Calculated properties

With rev-vdW-DF2, we obtain for Ru(EtCp)(dmpd) adsorbed on Ru(0001) precovered with 5.0 O per nm² (1.59 nm² cell, dmpd: 2,4-dimethylpentadienyl) a net Bader charge on the adsorbate of 0.36 e, a work function change on adsorption of -1.40 eV and a highest harmonic wavenumber of the adsorbate of 3146 cm-1.

With rev-vdW-DF2, we obtain for CHCCCHO(ads) on Mo(110) a net Bader charge on the adsorbate of -2.11 e, a work function change on adsorption (one adsorbate per 1.12 nm²) of -0.29 eV and a highest harmonic wavenumber of the adsorbate of 3041 cm-1.